Calculations on MnPt8 in I4/mmm with v2-sregTM yield a net spin moment of 0.55 μB per atom.

With PBEsol, we obtain for C in Fd-3m (-2.4% biaxial strain in the (110) plane) an energy relative to the unstrained structure of 27.56 meV/atom and a direction-averaged in-plane stress σ_ip (positive for tension) of -33.03 GPa.

Calculations on Ti3CrN4 in Pm-3m with BEEF-vdW yield a compression modulus of 260 GPa.

Calculations on Fe2CrCSn in P4/mmm (uniaxial strain ε = +1.5% along [001]) with PET-OMat-S (machine-learned potential) (remark: without LO-TO splitting) yield a highest Γ-point phonon frequency of 586 1/cm.